Li2Pd3 (R-3m, no. 166) by r²SCAN => total magnetic moment per atom 0.0 μB/atom